{"compound": "WMoGe2Si2", "space_group": "Amm2", "method": "DFT (PBE)", "unit-cell edge length a [Å]": 4.642, "unit-cell parameter b [Å]": 4.647, "c [Å]": 8.075, "theoretical density [g/cm³]": 9.177, "⟨d_NN⟩ [Å]": 2.648, "shortest Mo–neighbor distance in the first coordination shell [Å]": 2.651}